Computed values

* SrZn2Te3 (P-3m1): PET-OMat-S (machine-learned potential) formation energy -0.60 eV/atom
* ZrPt3Ge4 (Pm): MACE-MPA-0 (machine-learned potential) formation energy -0.50 eV/atom
* Sc5Ir4Pd (P4/mmm): LDA (remark: doubtful: it includes the strain energy of another functional's geometry) formation energy -1.04 eV/atom
* CuGa2SiO6 (P-6m2): r2SCAN+D3(BJ) formation energy -1.82 eV/atom
* KBi2NbSe6 (C2/m): PBEsol formation energy -0.52 eV/atom
* Li2HgGeS2Se2 (Fmm2): PBEsol formation energy -0.70 eV/atom
* ZrRhGa (P-6m2): SevenNet-l3i5 (machine-learned potential) formation energy -0.73 eV/atom
* Al2In4N3As3 (Amm2): HSE06+D3(BJ) (remark: doubtful: it includes the strain energy of another functional's geometry) formation energy 0.12 eV/atom